Simulation summary

Compound; Symmetry; System; Functional; Mean distance to the nearest neighbour [Å]; Distance between the film's outermost nuclei [Å]; Shortest distance between two atoms [Å]
Rb2AgBiCl6 (rubidium silver bismuth chloride); I4/m, tetragonal; (100)-oriented surface, film 3.7 angstroms in thickness; HSE06; 2.656; 2.358; 2.400
Ra2GeO4; I4/mmm; (001) surface, 20.0 Å film; HSE06; 2.164; 17.33; 1.828